Crystal, Symmetry, System, measured, Method, Remark, Result
In3NPSb, "P3m1, trigonal", -, -, PET-OMat-S (machine-learned potential), -, C44 18.19 GPa; maximum zone-centre vibrational frequency of the computational cell 483.8 cm⁻¹
wurtzite indium antimonide, "P6_3mc, hexagonal", -, "InSb (zincblende, F-43m): band gap 0.18 eV (298 K)", HSE, doubtful: the gap is so narrow that the bands may be crossed or inverted, calculated E_g 0.10 eV
Mg3Zn3S2Se4, "P-4m2, tetragonal", (1+1) SL, -, TPSS, doubtful: it includes the strain energy of another functional's geometry, E_form -1.03 eV atom⁻¹
AgCu3Ni2Sn2, "Pmm2, orthorhombic", -, -, DFT-LDA, -, density of electronic states g(E) within roughly 0.4 eV on either side of the Fermi level 0.479 states/eV per atom
BaSrPt2As2, P-6m2, 4 + 4 superlattice, -, PET-OMAD-S (machine-learned potential), -, E_form -0.96 eV atom⁻¹
PdFeCoNi, "Pmmm, orthorhombic", -, -, GGA-PBEsol, doubtful: it includes the strain energy of another functional's geometry, E_form 0.00 eV atom⁻¹
tungsten diselenide (WSe2), -, "atomically thin sheet, bilayer, one layer rotated by 180°, Se directly above W", -, r²SCAN, -, calculated minimum direct band gap 1.697 eV
SnSSe, -, atomically thin sheet, -, PBEsol+D3, doubtful, CBM depth below vacuum 5.37 eV
indium monosulfide (InS), -, "atomically thin sheet, bilayer, 180° twist, S on top of S", -, DFT-LDA, -, VBM depth below vacuum 6.38 eV
PdGe, P63/mmc, -, -, GGA-PBE, -, density of electronic states g(E) within roughly 0.4 eV on either side of the Fermi level 0.454 states/eV per atom
GdYO3, P3m1, -, -, GGA-PBEsol, -, net magnetization 1.40 Bohr magnetons per atom
Li4Ag2BiSb, "P-4m2, tetragonal", (1+1) SL, -, r²SCAN, -, E_form -0.44 eV atom⁻¹
Mg3In3Ge2, "Pm, monoclinic", -, -, GGA-PBE, -, E_form -0.04 eV atom⁻¹
zinc blende Si0.5Ge0.5, -, (1+1) SL, -, GGA-PBE, -, density 3.815 g/cm^3; average distance from each atom to its closest neighbor 2.424 Å; unit cell dimension a 5.597 Å; average distance from Si to its 4 nearest neighbors 2.424 Å; average distance from Ge to its 4 nearest neighbors 2.424 Å
SnGe3S2TeSe, Pm, 1 + 1 superlattice, -, DFT-LDA, -, m_e* 0.35 m0
NiClBr, -, sheet, -, MS2, doubtful, CBM depth below vacuum 4.33 eV